First-principles data

Crystal; Space group; Theory; Result
Heusler Ru2NbGa; -; r2SCAN; rms Fermi velocity 4.38 10⁵ m/s
SrIrN; P4/mmm; r2SCAN; "rms Fermi velocity 10.11 10⁵ m/s; ratio of the largest to the intermediate plasma frequency (r2SCAN) 6.2"
ScReB2; Pnma; r2SCAN; rms Fermi velocity 2.74 10⁵ m/s
LiRu2Si; Fm-3m; r2SCAN; rms Fermi velocity 6.33 10⁵ m/s
Co3PdN; Pm-3m; r2SCAN; "rms Fermi velocity 2.05 10⁵ m/s; majority-minus-minority spin difference in the squared Drude plasma frequency Δ(ω_p²) 0.3 eV²"
NbH; Cccm; r2SCAN; "rms Fermi velocity 7.20 10⁵ m/s; ratio of the second-smallest to the smallest plasma frequency 1.1"
CaNi5; P6/mmm; r2SCAN; "rms Fermi velocity 3.41 10⁵ m/s; majority-minus-minority spin difference in the squared Drude plasma frequency Δ(ω_p²) 2.7 eV²"
MnCuAs2; P-3m1; r2SCAN; rms Fermi velocity 6.41 10⁵ m/s
Li2AuGa; F-43m; r2SCAN; rms Fermi velocity 11.08 10⁵ m/s
Zr3Te; I-4; r2SCAN; rms Fermi velocity 1.55 10⁵ m/s
CaNi2Si; Pnma; r2SCAN; rms Fermi velocity 3.19 10⁵ m/s
LiMnSe2; I41/amd; r2SCAN; "rms Fermi velocity 7.09 10⁵ m/s; majority-minus-minority spin difference in the squared Drude plasma frequency Δ(ω_p²) 11.5 eV²"